First-principles data

| crystal | case | functional | remark | result |
|---|---|---|---|---|
| slab model of the tetragonal HfO2 (112) surface (P42/nmc, free-standing, 8 cation layers) | indexed on a 3.6 × 3.6 × 5.2 Å cell, with 1 × (O added as a peroxide) on each face per 36 Å² cell | r2SCAN+rVV10 | not checked against measurements | bulk-referenced out-of-plane strain between cation planes 1 and 2 (labeled from the higher-vacuum-level side) -11.7 %; bulk-referenced out-of-plane strain between cation planes 2 and 3 (labeled from the higher-vacuum-level side) 5.3 %; bulk-referenced out-of-plane strain between cation planes 3 and 4 (labeled from the higher-vacuum-level side) 0.8 %; bulk-referenced out-of-plane strain between cation planes 4 and 5 (labeled from the higher-vacuum-level side) 0.4 %; bulk-referenced out-of-plane strain between cation planes 5 and 6 (labeled from the higher-vacuum-level side) 0.0 %; bulk-referenced out-of-plane strain between cation planes 6 and 7 (labeled from the higher-vacuum-level side) 7.5 % |
| gaseous WCl5(NH2)⁺ | doublet, cation of: amidopentachlorotungsten | ωB97X-D3(BJ) | - | highest Cl Hirshfeld spin population 0.06; Hirshfeld-integrated spin density on the amide (NH2) ligand 0.90 |